Relaxed structures from a DFT study of these cases:
- an O vacancy with added H near the interface of SiO2 on the polar faces of GaN
- an O vacancy near the interface of SiO2 on the polar faces of GaN

They can include metastable forms and reference structures, such as a clean host or a free molecule. Learned potentials proposed many of the starting structures, and made any amorphous part.

A periodic cell (Ga79H7N75O72Si33, charge +1), relaxed in r2SCAN:
266
Lattice="11.4786 0 0 -0.4415 11.4701 0 0.483 -0.349 25.1699" pbc="T T T"
N 2.265 8.746 0.322
N 8.424 7.165 0.502
N 9.365 4.142 0.641
N 0.106 6.455 0.591
N 4.574 11.047 0.566
N 6.233 4.816 0.72
N 3.224 5.668 0.667
N 5.384 7.941 0.662
N 1.851 0.346 0.763
N 0.991 3.405 0.797
N 10.672 9.499 0.781
N 7.691 10.296 0.814
N 10.295 1.138 0.866
N 7.177 1.871 0.877
N 4.075 2.648 0.924
Ga 1.878 6.983 1.226
Ga 10.212 7.683 1.225
Ga 4.063 9.287 1.189
Ga 3.678 0.807 1.299
Ga 11.103 4.681 1.316
Ga 7.991 5.378 1.25
Ga 7.164 8.503 1.328
Ga 0.992 9.998 1.27
Ga 6.733 0.061 1.37
Ga 8.958 2.383 1.405
Ga 2.745 3.928 1.402
Ga 4.99 6.137 1.362
Ga 0.553 1.625 1.45
Ga 5.847 3.119 1.505
Ga 9.424 10.841 1.468
N 8.028 5.447 3.229
N 1.868 6.989 3.193
N 10.223 7.717 3.199
N 4.056 9.263 3.18
N 0.991 10.007 3.229
N 6.718 0.073 3.324
N 3.64 0.836 3.284
N 2.739 3.928 3.329
N 11.121 4.683 3.262
N 4.958 6.204 3.291
N 7.155 8.49 3.266
N 0.559 1.624 3.371
N 8.924 2.395 3.354
N 5.833 3.142 3.414
N 9.385 10.797 3.386
Ga 1.881 0.321 3.936
Ga 9.347 4.195 3.94
Ga 3.189 5.714 3.93
Ga 0.09 6.474 3.884
Ga 8.475 7.211 3.92
Ga 5.38 7.998 3.913
Ga 2.316 8.76 3.901
Ga 10.708 9.489 3.916
Ga 4.506 11.034 3.936
Ga 10.259 1.125 3.995
Ga 7.16 1.857 3.993
Ga 4.049 2.624 3.98
Ga 0.973 3.424 3.961
Ga 6.285 4.944 3.972
Ga 7.602 10.272 3.961
N 0.093 6.482 5.848
N 1.857 0.336 5.889
N 10.244 1.125 5.937
N 7.134 1.88 5.927
N 4.039 2.65 5.929
N 0.964 3.424 5.891
N 9.337 4.209 5.886
N 6.268 4.961 5.914
N 3.196 5.715 5.872
N 8.469 7.237 5.878
N 5.389 8.004 5.879
N 2.316 8.779 5.856
N 10.707 9.512 5.864
N 7.596 10.284 5.91
N 4.506 11.049 5.9
Ga 3.613 0.854 6.545
Ga 0.551 1.635 6.534
Ga 8.899 2.417 6.524
Ga 11.113 4.69 6.514
Ga 1.876 6.99 6.489
Ga 10.232 7.75 6.523
Ga 0.975 10.031 6.542
Ga 9.378 10.78 6.527
Ga 6.717 0.093 6.557
Ga 5.815 3.179 6.556
Ga 2.715 3.949 6.551
Ga 8.016 5.471 6.584
Ga 4.948 6.228 6.576
Ga 7.151 8.507 6.563
Ga 4.076 9.268 6.553
N 1.901 7.002 8.412
N 6.721 0.113 8.514
N 3.599 0.871 8.504
N 0.55 1.643 8.483
N 8.869 2.432 8.451
N 5.793 3.206 8.504
N 2.684 3.971 8.497
N 11.104 4.683 8.454
N 7.987 5.485 8.545
N 4.95 6.237 8.543
N 10.22 7.764 8.477
N 7.157 8.527 8.528
N 4.089 9.276 8.524
N 0.968 10.043 8.512
N 9.392 10.778 8.476
Ga 10.214 1.146 8.997
Ga 0.126 6.489 8.981
Ga 7.11 1.931 9.139
Ga 4.013 2.701 9.095
Ga 9.329 4.204 9.119
Ga 2.295 8.756 9.118
Ga 4.507 11.087 9.102
Ga 1.832 0.357 9.166
Ga 0.935 3.425 9.18
Ga 3.178 5.733 9.198
Ga 8.468 7.255 9.208
Ga 5.423 7.995 9.213
Ga 10.701 9.512 9.196
Ga 7.631 10.314 9.161
Ga 6.229 4.955 9.272
N 0.199 6.507 10.841
N 10.168 1.172 10.87
N 3.947 2.719 11.004
N 7.058 1.961 11.083
N 9.312 4.216 11.055
N 3.194 5.727 11.132
N 2.327 8.771 11.059
N 7.691 10.363 11.108
N 4.485 11.115 11.104
N 1.824 0.369 11.191
N 0.861 3.406 11.196
N 8.468 7.266 11.19
N 5.452 8.04 11.239
N 6.188 4.946 11.29
N 10.742 9.478 11.26
Ga 4.073 9.303 11.492
Ga 3.613 0.961 11.561
Ga 8.865 2.424 11.628
Ga 11.071 4.826 11.582
Ga 6.751 0.162 11.685
Ga 0.365 1.567 11.71
Ga 10.319 7.573 11.663
Ga 9.491 10.912 11.676
Ga 5.672 3.122 11.85
Ga 7.99 5.446 11.825
Ga 1.857 6.978 11.785
Ga 2.666 3.965 11.857
Ga 7.238 8.626 11.914
Ga 1.06 10.014 11.883
Ga 4.884 6.258 11.994
O 10.645 6.051 13.021
O 10.989 0.47 13.179
H 1.661 7.004 13.301
O 6.641 -0.044 13.446
O 8.955 2.149 13.409
O 4.888 2.43 13.419
H 2.581 3.937 13.39
O 8.223 5.38 13.623
O 1.603 9.924 13.601
O 7.399 9.048 13.695
O 4.796 6.444 13.818
Si 9.841 1.098 14.236
Si 9.667 5.651 14.269
Si 7.104 10.491 14.395
O 8.548 11.247 14.679
O 3.263 8.253 14.891
Si 2.426 9.633 14.947
Si 5.002 2.737 15.018
O 10.254 4.384 15.046
O 6.116 3.932 15.062
O 3.543 10.826 15.057
Si 3.99 6.833 15.168
O 9.796 6.945 15.238
O 10.53 1.862 15.472
O 2.842 5.704 15.468
O 6.177 10.427 15.737
O 5.461 1.395 15.813
O 3.626 3.223 15.785
O 1.068 3.636 15.925
Si 5.242 -0.207 15.994
Si 10.96 3.323 16.034
O 7.552 6.13 16.133
Si 2.503 4.325 16.247
O 1.435 9.572 16.244
O 1.177 0.637 16.314
Si 6.908 4.61 16.289
H 2.051 1.034 16.379
Si 8.797 7.19 16.47
O 4.894 7.008 16.555
O 8.782 8.822 16.628
O 7.996 3.527 16.785
Si 0.518 10.663 17.035
Si 9.662 9.973 17.424
O 5.787 4.748 17.466
O 4.333 10.914 17.505
O 10.421 3.451 17.574
O 9.098 -0.23 17.666
O 2.394 4.74 17.826
Si 5.424 6.263 17.919
O 9.315 6.679 17.919
Si 8.886 3.374 18.134
O 1.123 10.835 18.565
O 6.78 6.773 18.712
O 8.593 1.996 18.922
O 9.992 9.424 18.944
Si 5.21 -0.218 19.018
O 6.791 0.043 19.035
Si 8.351 0.396 18.973
O 4.243 6.195 19.026
O 8.447 4.582 19.142
Si 8.279 6.197 19.073
Si 3.074 5.095 19.25
O 4.462 1.15 19.44
O 3.645 3.69 19.763
Si 1.508 0.07 20.021
O 1.954 1.636 20.014
O 4.33 9.97 19.953
Si 3.49 2.167 20.229
O 8.549 11.168 20.302
O 2.119 5.74 20.439
O 2.222 8.344 20.42
Si 9.861 10.227 20.352
O 8.734 6.816 20.493
O 11.523 -0.212 20.639
O 11.386 6.974 20.909
Si 3.129 9.601 20.958
O 2.138 10.867 21.046
Si 1.497 7.081 21.08
Si 9.907 7.425 21.396
O 9.832 9.037 21.455
O 3.97 2.226 21.766
O 5.453 0.024 22.255
O 3.473 9.1 22.484
Si 4.841 1.395 22.81
O 9.736 6.772 22.902
O 1.559 7.365 22.864
O 4.987 4.494 23.423
O 11.056 4.461 23.424
O 5.79 8.907 23.415
O 2.368 4.901 23.531
O 1.121 1.045 23.644
O 9.756 2.143 23.579
O 8.355 4.343 23.564
O 6.985 6.514 23.635
O 5.989 2.169 23.663
O 4.242 6.888 23.741
Si 2.467 8.616 23.665
Ga 5.613 10.653 23.741
O 7.793 -0.271 23.786
O 8.322 8.607 23.753
O 1.556 9.985 23.774
O 9.912 10.584 23.82
O 3.709 0.784 23.884
Ga 0.782 5.69 23.881
Si 8.522 7.032 23.945
Si 9.768 3.684 23.988
Ga 6.614 3.934 23.953
Ga 10.853 0.827 24.061
Si 3.809 5.318 24.053
Si 5.739 7.497 24.064
Si 2.28 0.094 24.165
Si 8.432 10.127 24.219
H 1.502 2.988 24.944
H 11.076 9.311 24.941
H 7.623 1.484 25.022
H 4.685 2.332 25.082

A periodic cell (Ga79H7N75O72Si33, charge +2, net moment 1 μB), relaxed in r2SCAN:
266
Lattice="11.4786 0 0 -0.4415 11.4701 0 0.483 -0.349 25.1699" pbc="T T T"
N 2.252 8.75 0.325
N 8.408 7.169 0.511
N 0.094 6.46 0.595
N 4.562 11.053 0.572
N 9.355 4.146 0.651
N 6.221 4.82 0.728
N 3.212 5.673 0.674
N 5.368 7.946 0.667
N 1.841 0.352 0.769
N 0.982 3.409 0.803
N 10.66 9.503 0.789
N 7.681 10.299 0.825
N 10.284 1.141 0.873
N 7.168 1.876 0.885
N 4.066 2.653 0.93
Ga 1.867 6.988 1.224
Ga 10.2 7.687 1.224
Ga 4.05 9.292 1.186
Ga 3.668 0.812 1.296
Ga 11.094 4.687 1.315
Ga 7.98 5.381 1.25
Ga 7.15 8.507 1.329
Ga 0.982 10.003 1.266
Ga 6.722 0.065 1.368
Ga 0.543 1.629 1.449
Ga 8.95 2.387 1.406
Ga 2.736 3.933 1.403
Ga 4.978 6.142 1.362
Ga 5.838 3.123 1.507
Ga 9.414 10.845 1.471
N 8.023 5.45 3.238
N 1.863 6.994 3.2
N 10.218 7.722 3.206
N 4.051 9.268 3.186
N 0.987 10.012 3.234
N 6.714 0.078 3.329
N 3.636 0.841 3.29
N 2.735 3.932 3.336
N 11.117 4.687 3.269
N 4.953 6.208 3.299
N 7.15 8.494 3.273
N 0.555 1.629 3.377
N 8.92 2.399 3.362
N 5.829 3.145 3.421
N 9.38 10.801 3.394
Ga 1.877 0.324 3.933
Ga 9.344 4.199 3.939
Ga 3.183 5.719 3.929
Ga 0.087 6.479 3.882
Ga 8.471 7.215 3.919
Ga 5.374 8.003 3.912
Ga 2.312 8.766 3.9
Ga 10.706 9.493 3.914
Ga 4.503 11.038 3.934
Ga 10.256 1.129 3.994
Ga 7.157 1.859 3.993
Ga 4.045 2.627 3.979
Ga 0.968 3.428 3.961
Ga 6.28 4.948 3.971
Ga 7.598 10.276 3.96
N 1.859 0.342 5.894
N 10.247 1.13 5.944
N 7.136 1.884 5.934
N 4.04 2.655 5.936
N 0.965 3.43 5.899
N 9.339 4.213 5.894
N 6.269 4.966 5.922
N 3.196 5.722 5.88
N 0.095 6.487 5.854
N 8.471 7.242 5.885
N 5.389 8.01 5.886
N 2.317 8.785 5.864
N 10.71 9.517 5.87
N 7.597 10.289 5.917
N 4.508 11.054 5.905
Ga 3.615 0.859 6.545
Ga 0.554 1.64 6.537
Ga 8.902 2.421 6.525
Ga 11.115 4.697 6.515
Ga 1.876 6.999 6.49
Ga 10.235 7.757 6.523
Ga 0.977 10.039 6.544
Ga 9.38 10.786 6.526
Ga 6.718 0.099 6.56
Ga 5.818 3.183 6.556
Ga 2.717 3.955 6.551
Ga 8.018 5.476 6.584
Ga 4.949 6.236 6.575
Ga 7.152 8.512 6.562
Ga 4.077 9.276 6.556
N 1.908 7.006 8.422
N 6.73 0.119 8.524
N 3.611 0.874 8.506
N 0.561 1.646 8.492
N 8.88 2.435 8.457
N 5.803 3.207 8.509
N 2.691 3.975 8.503
N 11.112 4.688 8.462
N 4.958 6.241 8.549
N 10.231 7.768 8.483
N 7.165 8.528 8.531
N 4.099 9.283 8.535
N 0.98 10.049 8.521
N 9.405 10.78 8.479
N 7.995 5.486 8.552
Ga 10.227 1.146 9.006
Ga 0.133 6.491 8.99
Ga 7.125 1.934 9.149
Ga 4.023 2.698 9.097
Ga 9.341 4.201 9.127
Ga 2.307 8.764 9.125
Ga 4.516 11.094 9.118
Ga 1.852 0.363 9.179
Ga 0.945 3.425 9.187
Ga 3.186 5.735 9.198
Ga 8.48 7.258 9.209
Ga 5.433 8 9.22
Ga 10.716 9.516 9.201
Ga 7.645 10.316 9.16
Ga 6.237 4.953 9.273
N 10.182 1.174 10.881
N 0.216 6.51 10.854
N 3.96 2.728 11.002
N 7.083 1.969 11.097
N 9.329 4.215 11.062
N 3.212 5.73 11.136
N 2.343 8.774 11.068
N 7.71 10.364 11.104
N 4.501 11.125 11.123
N 1.854 0.382 11.2
N 0.871 3.412 11.204
N 8.485 7.268 11.188
N 5.463 8.045 11.245
N 6.198 4.942 11.286
N 10.763 9.478 11.267
Ga 4.087 9.314 11.515
Ga 3.642 0.982 11.622
Ga 11.083 4.834 11.607
Ga 6.769 0.164 11.69
Ga 0.386 1.567 11.717
Ga 8.886 2.426 11.664
Ga 10.329 7.581 11.684
Ga 9.507 10.911 11.687
Ga 7.997 5.453 11.823
Ga 1.87 6.993 11.788
Ga 5.68 3.122 11.859
Ga 2.679 3.971 11.863
Ga 7.25 8.63 11.915
Ga 1.077 10.033 11.898
Ga 4.902 6.266 12.004
O 10.654 6.062 13.042
O 11.049 0.443 13.171
H 1.691 6.982 13.31
O 6.723 -0.008 13.45
O 9.059 2.152 13.439
O 4.868 2.375 13.4
H 2.599 3.944 13.394
O 8.23 5.367 13.609
O 1.669 9.961 13.599
O 7.431 9.059 13.682
O 4.832 6.418 13.819
Si 9.927 1.072 14.256
Si 9.66 5.648 14.284
Si 7.161 10.501 14.397
O 8.61 11.238 14.681
O 3.301 8.244 14.837
Si 2.547 9.67 14.916
O 3.705 10.817 14.943
Si 4.991 2.713 15.006
O 6.121 3.894 15.025
O 10.234 4.36 15.041
Si 4.01 6.822 15.16
O 9.749 6.94 15.255
O 2.845 5.708 15.439
O 10.685 1.819 15.473
O 6.249 10.443 15.738
O 5.495 1.407 15.819
O 3.63 3.236 15.752
O 1.073 3.661 15.919
Si 5.313 -0.197 15.982
Si 10.977 3.325 16.034
O 7.525 6.041 16.119
Si 2.515 4.332 16.235
H 1.416 0.69 16.335
Si 6.878 4.535 16.294
O 1.667 9.733 16.27
Si 8.719 7.128 16.479
O 4.896 6.992 16.55
O 8.519 8.734 16.653
O 10.665 10.402 16.699
O 7.96 3.453 16.804
Si 0.727 10.859 16.962
O 5.739 4.705 17.448
Si 9.322 9.911 17.452
O 4.381 10.91 17.48
O 10.404 3.424 17.559
O 8.316 11.149 17.713
O 2.4 4.764 17.805
Si 5.41 6.228 17.912
O 9.296 6.638 17.912
Si 8.876 3.335 18.143
O 1.091 10.99 18.549
O 6.771 6.724 18.694
O 9.828 9.42 18.926
Si 5.094 -0.174 19.02
O 8.622 1.967 18.953
O 4.236 6.191 19.026
Si 8.209 0.406 19.06
O 8.437 4.546 19.143
Si 8.267 6.159 19.076
O 6.632 0.221 19.217
Si 3.046 5.114 19.247
O 4.225 1.141 19.364
O 3.572 3.705 19.783
O 4.223 10 19.932
Si 1.422 0.125 20.048
O 1.821 1.7 20.14
Si 3.383 2.189 20.25
Si 9.763 10.213 20.344
O 2.089 5.768 20.424
O 2.133 8.372 20.412
O 8.442 11.144 20.351
O 8.701 6.785 20.495
O 11.428 -0.225 20.599
O 11.343 6.956 20.916
Si 3.041 9.625 20.952
Si 1.45 7.093 21.075
O 2.042 10.885 21.062
Si 9.866 7.411 21.398
O 9.782 9.021 21.445
O 3.973 2.226 21.75
O 5.433 0.026 22.255
O 3.428 9.106 22.463
Si 4.827 1.4 22.807
O 9.705 6.769 22.909
O 1.527 7.367 22.866
O 4.97 4.498 23.431
O 11.041 4.464 23.433
O 5.751 8.911 23.418
O 2.349 4.901 23.54
O 9.734 2.144 23.595
O 8.341 4.351 23.58
O 6.959 6.514 23.642
O 1.102 1.049 23.652
O 5.973 2.173 23.666
O 4.216 6.893 23.745
Si 2.445 8.618 23.66
Ga 5.598 10.658 23.736
O 7.776 -0.268 23.801
O 8.29 8.607 23.767
O 1.538 9.988 23.79
O 9.896 10.58 23.828
O 3.691 0.796 23.884
Ga 0.765 5.699 23.877
Si 9.754 3.688 23.995
Ga 6.598 3.936 23.953
Si 8.496 7.031 23.952
Ga 10.835 0.825 24.061
Si 3.791 5.322 24.056
Si 5.715 7.501 24.065
Si 2.266 0.1 24.167
Si 8.416 10.127 24.226
H 11.064 9.316 24.948
H 7.616 1.489 25.029
H 1.493 2.994 24.95
H 4.677 2.336 25.087

A periodic cell (Ga79H7N75O72Si33, charge +3), relaxed in r2SCAN:
266
Lattice="11.4786 0 0 -0.4415 11.4701 0 0.483 -0.349 25.1699" pbc="T T T"
N 2.254 8.75 0.324
N 8.409 7.169 0.512
N 0.095 6.462 0.595
N 4.563 11.054 0.574
N 9.357 4.148 0.654
N 6.223 4.822 0.73
N 3.214 5.675 0.678
N 5.369 7.947 0.667
N 1.845 0.353 0.767
N 0.984 3.412 0.805
N 10.661 9.504 0.789
N 7.682 10.301 0.827
N 10.287 1.141 0.873
N 7.17 1.878 0.886
N 4.068 2.654 0.93
Ga 7.983 5.383 1.249
Ga 1.867 6.99 1.221
Ga 10.201 7.687 1.22
Ga 4.05 9.292 1.182
Ga 3.669 0.813 1.294
Ga 11.097 4.69 1.311
Ga 7.152 8.508 1.325
Ga 0.984 10.003 1.26
Ga 6.724 0.067 1.366
Ga 0.546 1.631 1.444
Ga 8.954 2.388 1.403
Ga 2.738 3.935 1.402
Ga 4.98 6.145 1.361
Ga 5.84 3.125 1.505
Ga 9.416 10.846 1.467
N 8.026 5.452 3.241
N 1.866 6.996 3.202
N 10.22 7.724 3.208
N 4.053 9.27 3.187
N 0.99 10.014 3.233
N 6.717 0.08 3.33
N 3.638 0.843 3.291
N 2.738 3.934 3.338
N 11.121 4.69 3.27
N 4.956 6.211 3.301
N 7.152 8.495 3.275
N 0.557 1.631 3.376
N 8.922 2.401 3.363
N 5.832 3.147 3.423
N 9.383 10.803 3.394
Ga 1.88 0.325 3.931
Ga 9.348 4.2 3.937
Ga 3.186 5.722 3.928
Ga 0.09 6.481 3.88
Ga 8.474 7.217 3.919
Ga 5.377 8.005 3.912
Ga 2.314 8.768 3.899
Ga 10.709 9.494 3.912
Ga 4.506 11.039 3.933
Ga 10.26 1.13 3.992
Ga 7.161 1.86 3.992
Ga 4.048 2.628 3.979
Ga 0.971 3.428 3.96
Ga 6.284 4.949 3.971
Ga 7.601 10.277 3.959
N 1.862 0.347 5.894
N 10.25 1.134 5.944
N 7.139 1.888 5.935
N 4.043 2.66 5.938
N 0.968 3.435 5.901
N 9.342 4.218 5.896
N 6.271 4.97 5.924
N 3.199 5.727 5.883
N 0.098 6.492 5.857
N 8.474 7.246 5.887
N 5.392 8.014 5.889
N 2.32 8.79 5.867
N 10.713 9.522 5.871
N 7.6 10.293 5.918
N 4.51 11.058 5.906
Ga 3.618 0.864 6.546
Ga 0.558 1.645 6.54
Ga 8.905 2.426 6.527
Ga 11.119 4.704 6.516
Ga 1.877 7.006 6.491
Ga 10.237 7.763 6.524
Ga 0.979 10.046 6.548
Ga 9.382 10.791 6.527
Ga 6.719 0.103 6.562
Ga 5.821 3.187 6.558
Ga 2.72 3.96 6.552
Ga 8.02 5.482 6.586
Ga 4.951 6.242 6.577
Ga 7.154 8.518 6.564
Ga 4.079 9.283 6.559
N 1.911 7.012 8.426
N 6.733 0.123 8.527
N 3.614 0.879 8.506
N 0.566 1.651 8.495
N 8.883 2.439 8.458
N 5.806 3.211 8.51
N 2.693 3.981 8.507
N 11.115 4.693 8.465
N 10.234 7.774 8.485
N 7.168 8.533 8.533
N 4.103 9.289 8.54
N 0.984 10.056 8.526
N 9.407 10.786 8.479
N 7.998 5.491 8.554
N 4.962 6.245 8.552
Ga 10.233 1.149 9.009
Ga 0.135 6.497 8.991
Ga 4.027 2.7 9.098
Ga 9.345 4.204 9.13
Ga 2.311 8.771 9.13
Ga 4.518 11.101 9.127
Ga 1.86 0.37 9.19
Ga 7.129 1.936 9.152
Ga 0.948 3.429 9.191
Ga 3.189 5.739 9.197
Ga 8.484 7.262 9.211
Ga 5.436 8.005 9.225
Ga 10.719 9.522 9.206
Ga 7.649 10.32 9.164
Ga 6.241 4.955 9.276
N 10.186 1.182 10.883
N 0.218 6.52 10.856
N 3.963 2.739 11
N 7.085 1.973 11.1
N 9.335 4.22 11.064
N 3.215 5.739 11.14
N 2.348 8.782 11.076
N 7.714 10.368 11.107
N 4.503 11.135 11.129
N 1.864 0.395 11.212
N 0.873 3.421 11.211
N 8.488 7.272 11.188
N 5.465 8.051 11.247
N 6.202 4.946 11.288
N 10.766 9.486 11.267
Ga 4.092 9.325 11.526
Ga 11.085 4.844 11.614
Ga 6.771 0.169 11.697
Ga 3.654 0.999 11.657
Ga 0.388 1.573 11.726
Ga 8.888 2.432 11.671
Ga 10.33 7.591 11.692
Ga 9.508 10.919 11.696
Ga 8 5.458 11.826
Ga 1.873 7.003 11.78
Ga 5.683 3.127 11.861
Ga 2.685 3.978 11.858
Ga 7.251 8.633 11.917
Ga 1.076 10.046 11.905
Ga 4.91 6.274 12.006
O 10.659 6.075 13.045
O 11.045 0.444 13.171
H 1.692 6.971 13.308
O 9.049 2.142 13.441
O 4.855 2.347 13.389
H 2.609 3.954 13.392
O 6.719 -0.027 13.452
O 8.239 5.361 13.607
O 1.653 9.957 13.606
O 7.43 9.049 13.683
O 4.838 6.417 13.819
Si 9.922 1.067 14.263
Si 9.666 5.646 14.289
Si 7.162 10.488 14.405
O 8.61 11.227 14.677
O 3.274 8.223 14.819
Si 2.535 9.659 14.92
O 3.708 10.79 14.939
Si 4.988 2.693 15.001
O 6.117 3.874 15.008
O 10.248 4.351 15.024
Si 4.005 6.814 15.157
O 9.749 6.934 15.261
O 2.845 5.686 15.417
O 10.678 1.812 15.478
O 3.627 3.217 15.742
O 6.248 10.428 15.742
O 5.492 1.387 15.809
O 1.074 3.643 15.916
Si 5.309 -0.216 15.985
Si 10.975 3.319 16.034
O 7.514 6.038 16.105
Si 2.515 4.314 16.229
H 1.413 0.678 16.336
Si 6.87 4.529 16.279
O 1.664 9.722 16.276
O 4.88 6.993 16.548
Si 8.71 7.122 16.479
O 8.511 8.728 16.65
O 10.66 10.39 16.698
O 7.955 3.452 16.794
Si 0.72 10.849 16.967
O 5.724 4.702 17.425
Si 9.316 9.902 17.453
O 4.372 10.898 17.479
O 10.397 3.43 17.553
O 8.31 11.141 17.709
O 2.403 4.766 17.792
Si 5.404 6.222 17.907
O 9.285 6.628 17.91
Si 8.867 3.332 18.137
O 1.084 10.979 18.552
O 6.763 6.715 18.687
O 8.619 1.961 18.942
O 9.821 9.412 18.927
Si 5.089 -0.178 19.018
O 4.231 6.184 19.021
Si 8.204 0.402 19.053
O 8.424 4.538 19.14
Si 8.259 6.15 19.076
O 6.626 0.221 19.209
Si 3.039 5.111 19.243
O 4.216 1.134 19.36
O 3.558 3.697 19.772
O 4.223 9.999 19.937
Si 1.413 0.116 20.05
O 1.812 1.692 20.14
Si 3.371 2.182 20.243
Si 9.753 10.208 20.344
O 8.434 11.142 20.347
O 2.08 5.763 20.416
O 2.134 8.367 20.408
O 8.694 6.776 20.495
O 11.421 -0.235 20.605
O 11.337 6.957 20.913
Si 3.036 9.621 20.948
Si 1.443 7.089 21.066
O 2.038 10.88 21.063
Si 9.858 7.408 21.394
O 9.766 9.017 21.446
O 3.965 2.224 21.743
O 5.45 0.036 22.255
O 3.426 9.109 22.462
Si 4.822 1.406 22.801
O 9.704 6.768 22.908
O 1.526 7.364 22.864
O 4.967 4.489 23.436
O 11.046 4.462 23.437
O 5.746 8.912 23.419
O 2.347 4.898 23.547
O 9.728 2.143 23.603
O 8.345 4.357 23.584
O 6.957 6.51 23.644
O 1.104 1.052 23.655
O 5.971 2.179 23.661
O 4.218 6.888 23.744
Si 2.441 8.617 23.655
Ga 5.596 10.657 23.741
O 7.774 -0.267 23.807
O 8.283 8.604 23.773
O 1.533 9.986 23.793
O 9.896 10.578 23.831
O 3.696 0.786 23.876
Ga 6.604 3.947 23.95
Ga 0.765 5.704 23.872
Si 9.757 3.688 23.995
Si 8.496 7.028 23.95
Ga 10.835 0.825 24.055
Si 3.789 5.32 24.057
Si 5.715 7.5 24.063
Si 2.266 0.098 24.163
Si 8.416 10.125 24.226
H 11.065 9.316 24.948
H 7.622 1.49 25.03
H 1.496 3 24.951
H 4.677 2.34 25.086
